Calculated properties

thermal ALD process for NiSi with Ni(CO)4 as the first precursor and SiH4 as the second reactant on Ni- and Si-co-terminated NiSi(111), doses: 10 Pa for 2 s then 100 Pa for 10 s, with 5 s purges
functional: a mean-field microkinetic model on r²SCAN+rVV10//rev-vdW-DF2 (worse than guessing on published processes)
remark: this model missed its lab check; growth from the precursor alone may be false; the model has no sink for the precursor's carbon, so any that stays limits growth; self-limited growth, off the film's composition
net growth per cycle (GPC) of Ni at 300 °C: 11 atoms/nm²
net growth per cycle (GPC) of Si at 300 °C: 22 atoms/nm²